1. (H3O)CF3SO3 (No. 14): r²SCAN+rVV10 average QTAIM atomic volume of C 3.2 Å^3, average QTAIM atomic volume of H 1.3 Å^3, average QTAIM atomic volume of S 4.8 Å^3, average QTAIM atomic volume of O 16.9 Å^3, average QTAIM atomic volume of F 15.0 Å^3
2. Ho2(CO3)3 (No. 199): r²SCAN shifted to the HSE06 gap direct absorption edge (α = 10 μm⁻¹) 8.10 eV, absorption coefficient at 589 nm from direct transitions 0.00 per μm, ideal solar cell efficiency η (thickness L = 0.5 μm, direct absorption) 0.0 %
3. La6Rh3P (P21/m): r2SCAN meta-GGA average volume per atom 28.9 Å3/atom
4. Ru5GaAl4 (P4/mmm): r2SCAN meta-GGA optical absorption per unit volume of a small spherical particle in water between 400 and 700 nm 27 μm²/μm³, optical absorption per unit volume of a small spherical particle in water between 700 and 1350 nm 2.4 μm²/μm³
5. Ta3Au2 (No. 139): r2SCAN meta-GGA average QTAIM atomic volume of Ta 16.2 Å^3, average QTAIM atomic volume of Au 19.5 Å^3
6. Ca5Si2N6 (C2/m): r2SCAN meta-GGA m_h* along b 1.1 m_e, hole mass 26° off the bc-plane normal 1.5 m_e, hole effective mass at 26 degrees from the crystallographic c direction 6.0 m_e
7. Tl3Sc2US6 (C2/m): r2SCAN meta-GGA formation energy -1.51 eV/atom
8. Pb4IF7 (No. 63): HSE06 hybrid DFT calculated E_gap 3.92 eV
9. ScHf3Ni2 (No. 26): r2SCAN meta-GGA unscreened free-carrier plasma energy ħω_p 2.44 eV, minimum Drude plasma frequency over polarization directions 1.66 eV, lowest bulk plasmon energy 16.08 eV, solar absorptivity of the opaque material 47 %, luminous transmittance of a 10 nm thick film 28 %, spectral width of the hyperbolic regime 0.00 eV
10. NH4Ni(HCO2)Cl2 (C2/c): r²SCAN+U+rVV10 magnitude of the O quadrupole coupling constant 6.72 MHz, highest pure quadrupole resonance frequency of oxygen 1.84 MHz, EFG tensor eigenvalue V_zz for Cl -7.03 ×10²¹ V/m², EFG asymmetry (Cl) 0.21, magnitude of the Cl quadrupole coupling constant 13.9 MHz, highest pure quadrupole resonance frequency of chlorine 6.99 MHz
11. LaMgNi4 (No. 216): r2SCAN meta-GGA modulus of rigidity 48.0 GPa, tensile modulus 127 GPa, Poisson ratio 0.32, density 7.45 g/cc, B 118 GPa, universal anisotropy index A^U 0.20
12. C6H16Cu2F4N2O6P2 (No. 14): r²SCAN+rVV10 average Bader charge of N -1.18 e, average Bader charge of H 0.21 e, average Bader charge of Cu 1.32 e, average Bader charge of C 0.12 e, average Bader charge of P 3.88 e, average Bader charge of O -1.49 e
13. Ti2MoSn (No. 123): r2SCAN meta-GGA Ti 3d partial density of states at the Fermi level per eV per Ti atom 0.63, Mo 4d partial density of states at the Fermi level per eV per Mo atom 0.43, Sn 5s partial density of states at the Fermi level per eV per Sn atom 0.004, Sn 5p partial density of states at the Fermi level per eV per Sn atom 0.030
14. Sr4AuSb2 (No. 166): r²SCAN+rVV10 unscreened free-carrier plasma energy ħω_p 2.32 eV, minimum Drude plasma frequency over polarization directions 2.24 eV, lowest bulk plasmon energy 8.76 eV, solar absorptivity of the opaque material 66 %, luminous transmittance of a 10 nm thick film 49 %, spectral width of the hyperbolic regime 0.00 eV
15. V2MoMn (P4/mmm): r2SCAN meta-GGA average volume per atom 13.9 Å3/atom
16. Sr4Sb2N (No. 139): r²SCAN+rVV10 N-site μ_spin magnitude (incl. SOC) 0.37 Bohr magnetons, total spin magnetization with SOC 0.41 μB per formula unit
17. ScVRu2 (No. 123), Ru-99 Moessbauer spectrometry: r2SCAN meta-GGA Ru isomer shift relative to Ru metal 0.00 mm/s, Ru quadrupole coupling constant 0.14 mm/s, EFG tensor eigenvalue V_zz for Ru 1.86 ×10²¹ V/m², EFG asymmetry (Ru) 0.00
18. C10H4N2S2 (No. 2): r²SCAN+rVV10 bulk modulus K 15 GPa
19. Ba2Zn3In4Ge (P-4m2): r2SCAN meta-GGA spectral position of the reflectivity minimum 480 nm, reflectivity at the dip wavelength 55 %
20. BaCr4S7 (P21/c): r2SCAN meta-GGA elastic tensor component C11 119 GPa, elastic tensor component C12 29.9 GPa, elastic tensor component C13 26.4 GPa, elastic tensor component C22 118 GPa, elastic tensor component C23 42.6 GPa, elastic tensor component C33 131 GPa
21. C12H10Cl2N2O6 (No. 2): r²SCAN+rVV10 elastic tensor component C11 64.1 GPa, elastic tensor component C12 22.5 GPa, elastic tensor component C13 24.5 GPa, elastic tensor component C22 37.7 GPa, elastic tensor component C23 13.0 GPa, elastic tensor component C33 27.2 GPa
22. CaMgPd2Ga2 (No. 164): r2SCAN meta-GGA electronic density of states at the Fermi level N(E_F) 0.37 per eV per atom
23. BaAgCr2O8 (No. 2): r2SCAN meta-GGA calculated E_gap 0.66 eV
24. WCrIr6 (P-6m2): r2SCAN meta-GGA net spin moment 0.17 μB per atom